DFT results

the gas-phase protolysis MoO2Br2 + CH3CH(CH3)OH → MoO2(CH3CH(CH3)O)Br + HBr by ωB97X-D3(BJ) => d(Mo–O) of the new bond in the first product 1.84 Å, Mayer bond order (MBO) of the newly formed Mo–O bond in the first product 0.97, q_Mo (Hirshfeld, product 1) 0.90 e, H-Br distance (new bond, second product) 1.42 Å, Mayer bond index for the H-Br bond formed in the second product 0.99
exchange reaction IrF6(g) + BH3(g) → IrHF5(g) + BH2F(g) by CCSD(T)//ωB97X-D3(BJ) (remark: not checked against measurements; strong spin-orbit coupling is left out) => heat of reaction ΔH at 298 K -168.3 kJ mol⁻¹
polar orthorhombic (Pca21) ZrO2 with La on 3.12% of the cation sites and Cl on 1.56% of the anion sites, stress-free, one quasi-random Zr31LaO63Cl cell, single domain, axis 1 the long one and 3 along the polarization as counted from fluorite by DFT (r2SCAN) (remark: not checked against measurements) => piezoelectric stress constant e33 -1.49 C/m², piezoelectric stress constant e31 -2.14 C/m², piezoelectric stress constant e32 -1.92 C/m², piezoelectric stress constant e15 -0.36 C/m², piezoelectric stress constant e24 0.66 C/m²
the gas-phase oxygen transfer RhCl(CO)2 + N2O → RhOCl(CO)2 + N2 by transition-state theory with Eckart tunneling on CCSD(T)//ωB97X-D3(BJ) (remark: the same calculation in ωB97M-V missed its lab check on rates; needs a change of spin, so may be far slower; its basis overbinds saddles with such heavy atoms, so the barrier is probably too low) => log10(k_∞/cm³ molecule⁻¹ s⁻¹) at 100 °C on the singlet surface -25.5, log10(k_∞/cm³ molecule⁻¹ s⁻¹) at 200 °C on the singlet surface -22.9, log10(k_∞/cm³ molecule⁻¹ s⁻¹) at 300 °C on the singlet surface -21.1, log10(k_∞/cm³ molecule⁻¹ s⁻¹) at 400 °C on the singlet surface -19.8